Simulation summary

Q: What does rev-vdW-DF2 give for a 3-atom cobalt nucleus on the surface of monolayer MoSe$_2$ (prior to any reaction with the substrate) (remark: the same calculation in r2SCAN+rVV10 missed its lab check; rests on an intact structure that is metastable against reacting with the surface; the flat form isn't level)?
A: The energy of the heaped or upright form less the flat-lying form is -0.11 eV.

Task: estimate the PBEsol at r2SCAN's lattice result for a C$_{\mathrm{Si}}$-Cu$_{\mathrm{i}}$ pair in quartz (SiO$_2$) (P3$_2$21, #154) (charge +1, C2 symmetry, local vibrational mode: the 2nd highest of 4, in a phonon gap) (remark: its lab check passed, but had no case like this; the structure may be metastable in r2SCAN).
Answer: harmonic vibrational frequency 963 cm-1

Task: estimate the r2SCAN result for a Ga atom (bonded to 4 O; 2.98 Å from the defect) at an O vacancy holding two H (charge +2; as one H on metal and a hydroxyl; the missing O was bonded to 2 Ga and 1 Zn; nearest metals Ga at 1.9 Å, Ga at 2.0 Å, Zn at 2.9 Å, Ga at 3.3 Å and Ga at 3.3 Å) in amorphous phase of In-Ga-Zn-O with 1:3:2 cation stoichiometry (remark: not checked against measurements; a learned potential made the glass; without the cell's charged background, about 0.2 eV higher per unit of positive charge; with the core hole its sign may differ).
Answer: initial-state chemical shift of the Ga 1s binding energy from its mean in the defect-free film 0.07 eV and defect-induced initial-state shift in the Ga 1s binding energy of the same atom 0.29 eV

Q: What does scalar-relativistic PBE0 give for a neutral Co atom interacting with a neutral Bi atom in vacuum (pair energy minus the sum of the isolated-atom energies, lowest state found) (remark: not checked against measurements; lacks spin-orbit coupling, which matters here)?
A: The energy relative to the separated atoms at R = 1 Å is 195.1 eV, the energy relative to the separated atoms at R = 1.1 Å is 125.1 eV, the energy relative to the separated atoms at R = 1.2 Å is 79.78 eV, the energy relative to the separated atoms at R = 1.3 Å is 51.43 eV, the energy relative to the separated atoms at R = 1.4 Å is 33.61 eV and the energy relative to the separated atoms at R = 1.5 Å is 21.33 eV.

Task: estimate the unimolecular rate theory on ωB97M(2)//PBE0-D3(BJ) result for gaseous AlCl3 (p = 10 Pa, p(N$_2$) = 100 Pa) (remark: the same calculation in ωB97M-V missed its lab check on main-group rates; faster routes may be missing).
Answer: log10 of an upper bound on the total one-step unimolecular decomposition rate in s⁻¹ at 100 °C -55.0, log10 of an upper bound on the total one-step unimolecular decomposition rate in s⁻¹ at 200 °C -39.3, log10 of an upper bound on the total one-step unimolecular decomposition rate in s⁻¹ at 300 °C -29.6 and log10 of an upper bound on the total one-step unimolecular decomposition rate in s⁻¹ at 400 °C -23.4

Q: What does r2SCAN give for Si-doped monoclinic HfO$_2$ (P21/c) with 6.25% of cation sites substituted (lattice-matched to the polar phase's (001) plane under -3% biaxial strain, own minimum-energy orientation, cation disorder from a single Hf$_{30}$Si$_2$O$_{64}$ SQS) (remark: not checked against measurements)?
A: The energy relative to the polar orthorhombic Pca2_1 film is -48.2 meV per formula unit.

Q: What does HSE06 on r2SCAN geometries give for an O atom (bonded to 1 In and 2 Ga; 2.47 Å from the defect) at an O vacancy holding two H (charge 0; as two H on metals; the missing O was bonded to 2 Ga and 1 Zn; nearest metals Ga at 1.7 Å, Ga at 1.9 Å, Zn at 2.0 Å, Zn at 3.8 Å and In at 3.9 Å) in glassy InGaZnO$_4$ (remark: such values missed their lab check; a learned potential made the glass)?
A: The ¹⁷O QCC (C_Q) is 7.08 MHz.

Q: What does r2SCAN+rVV10 on rescaled PBEsol geometries give for a (1 1 3) slab of CoSi$_2$ (structure: fluorite (C1), reconstruction: none, vicinal to: (111), terrace termination: full Si-Co-Si layer, edge termination: lowest in PBEsol energy at mid-range μ, least coordinated atom: Si (CN 5), Si surplus over bulk and terraces: 1 per period) (remark: not checked against measurements)?
A: The WF is 4.82 eV.

Q: What does ωB97M-V//ωB97X-D3(BJ) give for the gas-phase dissociative ionization e⁻ + 4-MeOC6H4NH2 → C6H6NO (SMILES Nc1ccc([O])cc1) + CH3⁺ + 2 e⁻ (parent molecule: 4-methoxyaniline)?
A: The thermodynamic threshold energy at 0 K is 12.14 eV.

Task: estimate the PBE0-D3(BJ) on r2SCAN+rVV10 geometries result for the reaction Si-O + HBr → Si-Br + H-O of one molecule with one Si-O bond in organosilicate glass (SiCOH) with one methyl group to each Si (modelled as Si22C22O33H66) (at one 1.64 Å bond picked for a low transition state, with the attacked Si bonded to O at 1.62, O at 1.64, O at 1.65 and C at 1.84 Å, and the leaving O to 2 Si at an angle of 127° to the bond) (remark: the same calculation in r2SCAN+rVV10 missed its lab check on reaction energies; the glass is a bond-switching model).
Answer: E(product) − E(empty glass) − E(free molecule) 0.07 eV

Q: What does HSE06-D3(BJ)//r2SCAN+rVV10 give for the etch step F2(g) → F (on a further Si) + F (on the site's own Si and its neighbour Ge), with the surface's Si-Ge parted (the first reaction of F2 near the Si-Si back bond of (*Ge)(*GeF)(*Si)SiF) on (100)-oriented Si$_{0.5}$Ge$_{0.5}$ with a 2×1 surface whose dimer atoms each carry one F (at a site with one Si that starts bonded to F at 1.59, Si at 2.35, Ge at 2.39 and Ge at 2.47 Å, 1.22 nm² cell) (remark: not checked against measurements; one random arrangement of the alloy)?
A: The adsorption energy E$_{ads}$ before reaction (negative = exothermic) is 0.02 eV and the energy of the product state with respect to the non-interacting reactants is -6.47 eV.

Task: estimate the PBEsol at r2SCAN's lattice result for a Li$_{\mathrm{Ga}}$-Si$_{\mathrm{Ga}}$ pair in GaN (charge -1, Cs symmetry, local vibrational mode: the 2nd highest of 5 found about its light atoms, mainly a stretch of N-Si) (remark: further local modes may be missing; may lie within the host's longitudinal optical band).
Answer: harmonic vibrational frequency 742 cm-1

Task: estimate the RPBE on rescaled r2SCAN geometries result for a freestanding 1.11-nm-thick (0001)-oriented thin film of MoP (P-6m2, #187) (7-atomic-layer slab with two Mo-terminated surfaces) (remark: this method missed its lab check on elements' work functions).
Answer: work function 3.91 eV

Q: What does ωB97M-V/C-PCM//B3LYP-D4 give for acidic Ga–As hydrolysis (cluster: Ga(OH)$_2$(H$_2$O)-AsH$_2$, model for: GaAs, etchant: aq. H$_3$O⁺) (1 M etchant, +6 explicit H2O, hydrolytic cleavage) (remark: this method missed its lab check; the metal has fewer neighbors than in many solids, so may react far more easily than its film; the metal may hold too few waters; ωB97M-V's barriers on metals are below measured ones)?
A: The ΔG‡(25 °C, largest rise from reactants or any earlier minimum) is 100.3 kJ/mol and the lg(k/s⁻¹) per bond from Eyring theory at 25 °C and c(etchant) = 1 mol/L is -4.8.

Q: What does ωB97X-D3(BJ) give for the gas-phase proton-transfer reaction NbF$_5$ + HCOOH → Nb(HCOO)F$_4$ + HF?
A: The molar reaction entropy Δ$_r$S at T = 298 K and p = 1 bar is -25.2 J/(mol K) and the reaction zero-point energy change ΔE$_{ZPE}$ is -6.5 kJ/mol.

Q: What does HSE06 give for the point defect Hf$_{\mathrm{Si}}$ in Si (atoms exchanged with reservoirs of the pure elements) (remark: a hybrid suits this metal reservoir poorly; not checked against measurements)?
A: The defect formation energy with E$_F$ halfway between the VBM and CBM is 2.46 eV, the q minimizing the formation energy E$_f$(q) at E$_F$ = E$_g$/2 above the VBM is 0.00 e, the formation energy in the +2 charge state with the Fermi level at the valence band maximum is 2.31 eV and the formation energy in the 0 charge state with the Fermi level at the valence band maximum is 2.46 eV.

Task: estimate the transition-state theory on rev-vdW-DF2//r2SCAN+rVV10 result for SiCl4 adsorbed on amorphous Al$_2$O$_3$ surface with an OH density of 7.2 nm⁻² (supercell area of 1.11 nm²) (remark: not checked against measurements; includes a surface proton's move; one patch of a glass that a learned potential made; the slab has a lower form).
Answer: k$_B$ T² d ln k$_{des}$/dT for molecular desorption at 250 °C 0.53 eV, log10 of the molecular desorption rate constant in s⁻¹ at 150 °C 10.5, log10 of the molecular desorption rate constant in s⁻¹ at 250 °C 11.8, log10 of the molecular desorption rate constant in s⁻¹ at 350 °C 12.6 and log10 of the molecular desorption rate constant in s⁻¹ at 450 °C 13.2

Task: estimate the r2SCAN-D4//ωB97X-D3(BJ) result for gaseous MoCl5(NCO) (name: pentachloro(isocyanato)molybdenum) (remark: not checked against measurements).
Answer: vertical IE 10.25 eV, IP_ad (cation rearranges during geometry optimization) 9.56 eV, electron affinity (vertical) 4.00 eV, EA (adiabatic) 4.41 eV and vertical photodetachment energy of the anion 4.32 eV

Task: estimate the transition-state theory on rev-vdW-DF2//r2SCAN+rVV10 (no better than guessing on published processes) result for the initial uptake of tricarbonyl(cycloheptatriene)molybdenum after the inhibitor (dimethylamino)trimethylsilane (100 Pa; a layer with a one-molecule gap in each cell wherever it stays) on pristine Mo(110) compared with an amorphous Si$_3$N$_4$ surface carrying 4.3 NH$_2$ and 4.3 NH groups per nm² (precursor partial pressure 10 Pa) (remark: this method missed its lab check on sticking probabilities; first steps on ideal surfaces, not a film's selectivity; one patch of a glass that a learned potential made; the slab has a lower form; this approach missed its lab check on selectivity; uptake on Mo(110) may be too high).
Answer: log10 uptake rate on Mo(110) minus log10 uptake rate on Si$_3$N$_4$ at 150 °C 15.4, log10 uptake rate on Mo(110) minus log10 uptake rate on Si$_3$N$_4$ at 250 °C 13.5 and log10 uptake rate on Mo(110) minus log10 uptake rate on Si$_3$N$_4$ at 350 °C 12.2

Task: estimate the a mean-field microkinetic model on RPBE//rev-vdW-DF2 (worse than guessing on published processes) result for thermal ALD of RuAl on Al-terminated RuAl(100) from Ru(chd)(CO)3, then AlH(CH3)2 (doses: 10 Pa for 2 s then 100 Pa for 10 s, with 5 s purges, chd: 1,3-cyclohexadiene) (remark: this model missed its lab check; growth from the precursor alone may be false; the model has no sink for the precursor's carbon, so any that stays limits growth; some by-products' volatility is assumed; no growth of RuAl; that may be false, as this functional puts deposition too far uphill).
Answer: net areal density of Al atoms added per cycle at 100 °C 0.00 atoms/nm² and net areal density of Ru atoms added per cycle at 100 °C 0.00 atoms/nm²

Q: What does PBEsol give for YNiGa$_4$ (Cmcm, #63) (r2SCAN-optimized geometry with lattice parameters a < c < b)?
A: The mean Fermi velocity v$_F$ is 6.99 ×10⁵ m/s.

Task: estimate the ωB97M-V//ωB97X-D3(BJ) result for elimination of a neutral H atom from the gas-phase HNiPr$_2$⁺ cation, with rearrangement of the resulting (CH$_3$)$_2$CHNHCH(CH$_2$)CH$_3$⁺ (parent molecule: diisopropylamine) (remark: not checked against measurements).
Answer: 0 K dissociation energy 0.82 eV

Q: What does ωB97M-V//r2SCAN+rVV10 give for the etch step HF(g) → F (on 1 Sn) + H (on 1 O) (HF splitting its H-F bond, starting over Sn and O) on bare rutile SnO2(110) (1.29 nm² cell) (remark: not checked against measurements; sensitive to the slab's thickness)?
A: The reaction energy ΔE$_r$ from the isolated reactants to the product is -2.31 eV.

Task: estimate the r2SCAN on HSE06 geometries result for a N$_{\mathrm{As}}$-V$_{\mathrm{Ga}}$ pair in GaAs (charge -2, spin 1/2, about C1 symmetry, nucleus: N with 3 Ga at 1.92 Å, part of the defect, 4.27 Å from the atom with the most spin) (remark: in a test radical the isotropic part was over 25% off the all-electron value).
Answer: a$_{iso}$(¹⁴N) 0.20 MHz and ¹⁴N dipolar HFCC A$_{dip}$ (A∥ = A$_{iso}$ + 2A_dip) 0.17 MHz

Task: estimate the r2SCAN+rVV10 result for the α-PbO$_2$-type polymorph of TiO$_2$ with 2 Y-for-Ti and 2 F-for-O substitutions in 8 f.u. (most stable of the configurations tested, unstressed) (remark: this method missed its lab check; the rutile cell is partly reconstructed; the α-PbO2-type cell is partly reconstructed; these methods wrongly put other TiO2 phases below rutile; the α-PbO2-type cell's phonons weren't tested).
Answer: ΔE$_{tot}$ w.r.t. the rutile-type phase -219.4 meV per formula unit

Q: What does r2SCAN + SOC + Boltzmann transport with a constant relaxation time give for La$_2$Cu$_2$In (P4/mbm, #127) (r2SCAN-optimized geometry) (remark: the same calculation in r2SCAN missed its lab check on Hall coefficients for a constant mean free path; the mean Hall coefficient's sign depends on the scattering that is assumed)?
A: The ordinary Hall effect (OHE) coefficient in a weak a-axis magnetic field at 295 K (negative for electrons) is -1.44 ×10⁻¹⁰ m³/C, the weak-field ordinary Hall constant at 295 K for a c-axis field (positive if hole-like) is 0.724 ×10⁻¹⁰ m³/C and the ordinary Hall coefficient R$_0$ in the weak-field limit at 295 K, averaged over directions (negative for electron-like carriers) is -0.716 ×10⁻¹⁰ m³/C.

Q: What does r2SCAN+rVV10 give for the reaction N-H* + RuO4 → N-RuO3(OH)* on NH$_2$/NH$_3$-terminated AlN(0001), with NH$_2$ on 3/4 and NH$_3$ on 1/4 of the topmost Al atoms (supercell area of 1.00 nm²) (remark: the polar slab has an unscreened field)?
A: The transition-state Bader charge of the reacting N atom is -1.54 e, the transition-state Bader charge of the reacting H atom is 0.56 e, the transition-state Bader charge of the reacting Ru atom is 2.31 e and the transition-state Bader charge of the reacting O atom is -0.93 e.

Q: What does r2SCAN+rVV10 give for free-standing puckered SnSe ML with Ge at one Sn site (remark: a lower bound, as the guest's own compounds aren't counted; not checked against measurements)?
A: The E$_{form}$ of the neutral defect, Sn-rich, Ge reference: diamond-structure bulk is 0.52 eV and the E$_{form}$ of the neutral defect, Se-rich, Ge reference: diamond-structure bulk is -0.13 eV.

Q: What does HSE06 on r2SCAN+rVV10 geometries give for polar orthorhombic Pca2₁ ZrO$_2$ with Y on an Zr site paired with a vacant O site at the 180° domain wall on (100) (with the tetragonal pattern reversed and the polar layers in register, charge +1, defect at (0, 0, 0) and (0.25, -0.25, -0.25) of the non-polar parent's cell, 3-fold O site, one defect per 51 Å² of wall, wall moving with oxygen crossing the cation plane) (remark: not checked against measurements)?
A: The ΔE‡ for motion of the undefected domain wall, same area of wall is 0.079 eV.

Task: estimate the rev-vdW-DF2 result for CCHC(O)CHC(ads) → CCHCO(ads) + CHC(ads) on Ru(0001).
Answer: carbon–carbon distance in the transition structure (bond being broken) 2.08 angstrom, absolute value of the transition-state imaginary frequency, frozen slab 350 cm-1, net charge on the adsorbate at the saddle point (Bader partitioning) -1.45 e and ZPE correction to the forward barrier -0.10 eV

Task: estimate the optB88-vdW//r2SCAN+rVV10 result for the reaction Hf(NMe2)4 → HfC8H24N4(H)* (in which the surface's O-H bond parts, with what it took from the surface in brackets; Hf(NMe2)4 = tetrakis(dimethylamido)hafnium) at a full inhibitor layer of trichloro(propyl)silane (bound by Si(nPr)Cl3 + H* → SiC3H7Cl2* + HCl; 2.5 per nm²), less one molecule per cell, on amorphous HfO$_2$ surface with an OH density of 6.7 nm⁻² (supercell area of 1.19 nm²) (remark: not checked against measurements; one patch of a glass that a learned potential made).
Answer: energy of the transition state with respect to the separated reactants -1.12 eV, E$_a$ from the adsorbed state 0.16 eV and change in transition-state energy due to the inhibitor (inhibited − uninhibited, most favorable site on each) 1.16 eV

Q: What does transition-state theory on optB88-vdW//r2SCAN+rVV10 give for the reaction N-H* + HfCp(NMe2)3 → N-Hf(C5H5)(NMe2)2* + HNMe2 (HfCp(NMe2)3 = (cyclopentadienyl)tris(dimethylamido)hafnium) at a full inhibitor layer of 2,2,6,6-tetramethyl-3,5-heptanedione (enol) (bound by Hthd + NH2* → C11H19O2* + NH3; 1.7 per nm²) on amorphous Si$_3$N$_4$ film surface with NH$_2$ and NH site densities of 4.3 and 4.3 nm⁻², respectively (1.16 nm² slab cell, gas phase at 10 Pa) (remark: not checked against measurements; from a constrained structure, not a true saddle; its edge-sharing tetrahedra may be unusually reactive; one patch of a glass that a learned potential made; the slab has a lower form; with estimated vibrations)?
A: The Arrhenius activation energy of the reaction from the adsorbed state at 250 °C is 7.44 eV, the log k (base 10, k in s⁻¹) for the surface reaction from the adsorbed state at 250 °C is -60.7 and the log10 of the reactive sticking probability at 250 °C is -71.1.